DFT results

compound	system	method	remark	result
substitutional fluorine impurity (F_O) in an amorphous oxide of Ga and Zn in the atomic ratio 5:1	O site originally coordinated by two Ga (1.80, 1.83 Å) and one Zn (2.03 Å), Fermi level at the CBM, referenced to ½F2 and ½O2	r2SCAN	a learned potential made the glass; not checked against measurements; one site in one model; the ion has left its site, so it's more like an interstitial near a neutral vacancy	E_form, charge state -1 0.09 eV
Σ3 (112) symmetric tilt grain boundary about the [1-10] axis in CsCl-type NiAl, with Al substituting for Ni	1.24 solutes per nm² of boundary	r²SCAN + Landauer transport	this method missed its lab check on pure metals' clean boundaries; may not be converged	impurity-induced excess boundary resistance (resistance × area) 0.039 fΩ m²; area-normalized resistance 0.329 fΩ m²; 1 − T̄ (T̄ = mean electron transmission probability) 25.7 %; ballistic Landauer conductance per unit area 0.7787 ×10¹⁵ S/m²
an O vacancy with added S near the interface of amorphous Al2O3 on amorphous InGaZnO4	0.6 Å into the amorphous Al2O3 from interface 1	r2SCAN	one site in one model; a lower structure may be missing; includes a wider rearrangement of the stack; not checked against measurements	binding energy of S relative to a free S atom (positive if bound), charge state +2 before and after binding 1.12 eV
amorphous Si3N4 surface with 4.3 NH2 nm⁻² and 4.3 NH nm⁻²	reaction SiMe3(NHSiMe3) → hmds* + H* (by N-H scission, opening one of the surface's Si-N bonds; SiMe3(NHSiMe3) = hexamethyldisilazane), supercell area 1.16 nm², p_gas = 10 Pa	transition-state theory on HSE06-D3(BJ)//r²SCAN+rVV10	r2SCAN+rVV10 missed its lab check on sticking probabilities; its edge-sharing tetrahedra may be unusually reactive; one patch of a glass that a learned potential made; the product can fall back, so it assumes a further step that takes 1 s; the saddle covers only part of the step; the slab has a lower form; with estimated vibrations	log₁₀ of the net reaction rate per surface site (s⁻¹) at 150 °C, side reactions ignored -17.8; log₁₀ of the net reaction rate per surface site (s⁻¹) at 250 °C, side reactions ignored -15.9; log₁₀ of the net reaction rate per surface site (s⁻¹) at 350 °C, side reactions ignored -16.0; log₁₀ of the net reaction rate per surface site (s⁻¹) at 450 °C, side reactions ignored -16.2